Computed values

derived from perturbation theory for the dielectric response (r2SCAN) run on PdPS in Pbcn finished: maximum principal refractive index n_max = 3.78, average Born effective charge of Pd = -0.73 e
derived from perturbation theory for the dielectric response (r2SCAN) run on CaPdTe in F-43m finished: maximum principal refractive index n_max = 3.32, average Born effective charge of Pd = -0.29 e